Simulation summary

Calculations on Br6 Pb1 Sn1 [R3] with PBE yield a computed energy band gap of 1.58 eV. With PBEsol, we obtain for the (11-20) face of Lu (lutetium) [P6_3/mmc] (5.2 Å film) a surface energy σ of 1.25 J m⁻². Calculations on a neutral As vacancy defect (site 4 of 6) in Al5 As6 Ga1 [Cm] (36-atom cell) with r2SCAN yield an average outward displacement of the defect's nearest neighbors of -0.140 Å and a largest displacement of a host atom of 0.407 Å. With revTPSS, we obtain for MgScGaO4 [R3m] a computed smallest direct gap of 3.364 eV. Calculations on a neutral Sn vacancy in KRbSn2O3 [R-3m] (28-atom cell) with PBEsol (remark: doubtful: the moment doesn't fit the electron count, so bands are partly filled on this k-mesh) yield a net spin magnetic moment per cell of 1.005 μ_B and a maximum site-projected spin moment of 0.063 μ_B. Calculations on C1 Ge1 Sn2 [P6_3mc] with PBEsol yield a bulk modulus K of 72 GPa. Calculations on a slab model of the (111) surface of NiSi2 (nickel disilicide) (about 12 Å thick, with Ti for the outermost Si) with PBE yield a magnetic moment of 0.03 μ_B/atom. Calculations on ZrTiO4 (zirconium titanate) [Pmc2_1] with PBEsol yield an a-axis lattice constant of 3.853 Å, a b lattice parameter of 9.356 Å, a cell length c of 6.126 Å, a theoretical density of 3.054 g cm⁻³, an average nearest-neighbor distance ⟨dNN⟩ of 1.893 Å and a mean interatomic distance between zirconium and its 5 nearest neighbouring atoms of 2.023 Å. When ZrTiO4 (orthorhombic, Pbcn) is measured, the density is 5.15 g/cm³ (theoretical density from unit cell). With PBEsol, we obtain for a Mo2 Re1(001) slab [Fmmm] (19.9 Å film) a work function Φ of 4.82 eV. Calculations on In1 Li1 O1 [P4/mmm] with LDA yield a mean atomic volume of 12.6 A^3/atom. Calculations on an atomically thin sheet of In2 S1 Se1 [P3m1] (1 layer) with GLLB-SC yield an electron effective mass m* of 0.25 mₑ. With PW91, we obtain for Ge1 Mg2 O4 Sn1 [Pm] (remark: doubtful: it includes the strain energy of another functional's geometry) a formation energy referenced to the P21/m phases of MgSnO2 and MgGeO2 of 13.35 meV atom⁻¹.